Simulation summary

isolated slab with 8 metal-atom layers built from bulk ferroelectric Pca21 HfO₂ in the (111) orientation, c-axis polarization, 45 Å² cell, 4 H₂O added to each surface, 1 H⁺ relocated from the positively poled to the negatively poled surface
functional: r2SCAN+rVV10
remark: not checked against measurements
polar displacement in the film's middle as a share of the bulk's (along the bulk's direction): 102 %
polar displacement of the cations relative to the anions in the film's middle (in-plane magnitude): 0.233 Å
polar displacement of the cations relative to the anions in the film's middle (toward the positive face): 0.180 Å

a free-standing (001) film of 6 cation layers cut from polar orthorhombic (Pca21) ZrO2, polar axis c, with 3 H2O taken up on each face and 1 × (H⁺ taken off on the positive face and H⁺ added on the negative face) per 27 Å² cell
functional: r2SCAN+rVV10
remark: not checked against measurements
polar displacement in the film's middle as a share of the bulk's (along the bulk's direction): 108 %
polar displacement of the cations relative to the anions in the film's middle (in-plane magnitude): 0.005 Å
polar displacement of the cations relative to the anions in the film's middle (toward the positive face): 0.313 Å